First-principles data

With PBE, we obtain for a (001)-oriented rock salt TaC surface (4.5 Å slab) a mean nearest-neighbour distance of 2.158 Å, a slab thickness between the outermost nuclei of 2.288 Å and a shortest nearest-neighbor distance of 2.158 Å.

Calculations on a (110) film of InAs (about 9 Å thick, with Sb for the outermost As) with PBEsol yield a mean nearest-neighbour distance of 2.652 Å, an out-of-plane distance between the outermost atoms of 7.530 Å and a substituent–host nearest-neighbor distance in the film of 2.764 Å.